First-principles data

When Ir in solid solution in cobalt disilicide (CoSi2) (Fm-3m) (chemical-potential range limited by precipitation of the pure elements or by vacancies forming spontaneously, without other compounds as competing phases) is calculated with optB86b-vdW on r2SCAN geometries (remark: the same calculation in r2SCAN missed its lab check; this route is in doubt), the equilibrium activation energy of diffusion by Co vacancies, from its most stable site (Co-rich) is 5.09 eV, the equilibrium activation energy of diffusion by Si vacancies, from its most stable site (Co-rich) is 3.75 eV, the equilibrium activation energy of diffusion by Co vacancies, from its most stable site (Si-rich) is 3.04 eV and the equilibrium activation energy of diffusion by Si vacancies, from its most stable site (Si-rich) is 5.73 eV.